DFT results

We ran r²SCAN+rVV10 on butanoic acid adsorbed on methylated amorphous SiO$_{2}$ with 2.8 Si-CH$_{3}$/nm² and 1.4 OH/nm² (model of SiOCH) (supercell area of 1.45 nm²) (remark: one patch of a glass that a learned potential made; the slab may have a lower form) and found that its change in the cell's dipole moment on adsorption (positive if its positive end points outward) is 0.10 e Å, its adsorption-energy ZPE correction is 0.06 eV and its entropy change on adsorption (harmonic approximation, 250 °C, 1 bar) is -187 J/(mol K).